Simulation summary

With PET-OMAD-S (machine-learned potential), we obtain for a neutral Sb(Pd) center (6-fold site) in Ba1 Pd6 Sb4 [No. 187] (33-atom cell, from the pure elements) a formation energy of 1.60 eV. With GAM, we obtain for a neutral V(Se) center (site 1 of 2) in Ge1 Se6 Sn5 [No. 12] (36-atom cell, from the pure elements) (remark: doubtful: it includes the strain energy of another functional's geometry) a formation energy of 1.28 eV. Calculations on a (11-20)-oriented C1 Mo2 Si1 surface [No. 187] (4.4 Å film) with r²SCAN+SOC yield a work function of 4.21 eV. Calculations on a (110)-oriented Hf3 Mn2 Pd1 surface [No. 123] (4.5 Å film) with DFT-PBEsol yield a theoretical band gap of 0.00 eV. With DFT-PBEsol, we obtain for a neutral V(N) center in N1 Sn1 Ti2 [No. 194] (32-atom cell) a density of states within about 0.4 eV of the Fermi level of 0.681 states/eV per atom. With DFT (r2SCAN), we obtain for a (001)-oriented cementite-type Cr3C surface (11.2 Å film) a work function of 4.56 eV. With DFT-PBEsol, we obtain for the (100) surface of Al5P2AsSb2 [Imm2] (8.2 Å film) a surface energy of 0.73 J/m². With hybrid DFT (HSE06), we obtain for a (11-20)-oriented As2 Ga5 N2 Sb1 surface [No. 160] (5.6 Å film) a theoretical smallest direct gap of 1.126 eV. With hybrid DFT (HSE06), we obtain for a Sn(Al) center in Al1 Nb2 Zr1 [No. 123] (1 in 8) a substitution energy of -0.20 eV. With Stillinger-Weber (force field), we obtain for Zn3Hg5Se4Te4 [P1] a shear modulus (Hill average) of 19.63 GPa, a Young's modulus (Hill average) of 52.43 GPa, a highest zone-centre vibration of the computed cell of 295.2 cm⁻¹, an energy of mixing from Hg2SeTe and Zn2SeTe in the I-42m structure of 8.463 meV/atom, a Poisson's ratio (Hill average) of 0.336 and a longitudinal speed of sound in a polycrystal of 3.295 km/s. With DFT-PBEsol, we obtain for Mo5 Nb1 W2 [No. 139] a volume of 15.6 Å³ per atom. With rev-vdW-DF2, we obtain for Ge3 P4 Sn1 [No. 12] a theoretical band gap of 0.00 eV. Calculations on a neutral Se vacancy (site 3 of 5) in Mo4SSe5Te2 [P1] (24-atom cell) with hybrid DFT (HSE06) yield a theoretical widest gap near the Fermi level of 0.462 eV and a theoretical gap between filled and empty levels of 0.462 eV. With MS1, we obtain for Al2 Ca6 Ga1 Ir6 [No. 71] (remark: doubtful: it includes the strain energy of another functional's geometry) an energy of mixing from Ca2Ir2Ga and Ca2Ir2Al in the Immm structure of -0.172 meV/atom. Calculations on a neutral V(Al) center in Al2 Fe1 Mn1 [No. 225] (32-atom cell) with DFT (r2SCAN) yield a mean outward shift of the defect site's first shell of neighbours of -0.334 Å and a largest shift of a host atom of 0.753 Å. With DFT-PBEsol, we obtain for Al2 In1 N4 Sc1 [No. 12] (remark: doubtful) a hole mass (harmonic mean over directions) of 0.529 m_e. With SOGGA, we obtain for a Zn(Mg) center in In8 Mg1 [No. 139] (1 in 4) (remark: doubtful: it includes the strain energy of another functional's geometry) a substitution energy of 0.61 eV. With r²SCAN-L, we obtain for a neutral V(Sb) center (4-fold site) in La2 Rh4 Sb3 Zr1 [No. 115] (30-atom cell, from the pure elements) (remark: doubtful: it includes the strain energy of another functional's geometry) a formation energy of 3.65 eV. With DFT (LDA), we obtain for a Cd(Al) center (site 2 of 2) in Al3 Ga2 N5 [No. 44] (1 in 15) a net spin moment of the cell of 0.936 μB and a largest spin moment on one atom of 0.171 μB. With DFT-PBEsol, we obtain for Cu1 Ni3 Rh1 Ta1 [No. 160] a bulk modulus of 251 GPa. With DFT (r2SCAN), we obtain for a Mo(Al) center (site 1 of 3) in h-TiAl2 (1 in 24) a substitution energy of 0.63 eV. Calculations on a Sb(Te) center (site 1 of 2) in Cu2 Mg1 S1 Si1 Te3 [No. 8] (1 in 12) with PET-OMat-S (machine-learned potential) yield a substitution energy of 0.96 eV. With optB88-vdW, we obtain for Cd4 Hg1 O5 [No. 12] a density of states within about 0.4 eV of the Fermi level of 0.345 states/eV per atom. Calculations on a neutral Mg(Sb) center in Mg7 Sb1 [No. 187] (48-atom cell, Mg-rich) with OFR2 (remark: doubtful: it includes the strain energy of another functional's geometry) yield a formation energy of 0.14 eV.